{"compound": "the reaction Co(CH3CH(CH3)NC(CH2)NCH(CH3)CH3)* → Co* + CH3CH(CH3)NC(CH2)NCH(CH3)CH3* on Co/Si-terminated CoSi2(110)", "method": "r²SCAN+rVV10//rev-vdW-DF2", "remark": "this method puts whole depositions too far uphill", "ΔE of reaction with adsorbates at infinite separation [eV]": -0.56}
{"compound": "4H-SiC", "system": "magnesium-silicon pair (Mg(Si)–Si(C)), C(k) and Si(k) sites, spin moment 1 μB in the +1 charge state and 0 μB in the 0 charge state, with the +1 state in a metastable geometry", "method": "DFT (r2SCAN)", "remark": "one charge is never the lowest (negative U); such energies were too low in their lab check", "vertical emission energy for radiative electron capture at charge state +1 [eV]": 2.17, "vertical excitation energy from the defect level to the CBM, initial charge state 0 [eV]": 2.57, "vertical optical transition energy for hole ionization at q = +1 [eV]": 0.43}